First-principles data

transition-state theory on PBE0-D3(BJ) with Lindemann falloff predicts that the gas-phase reaction CH3CH2NHCH3 → CH3NH2 + C2H4 (remark: the same calculation in ωB97M-V missed its lab check on main-group rates) has a log10(k/s⁻¹) at 300 °C and 100 Pa N2 of -11.6.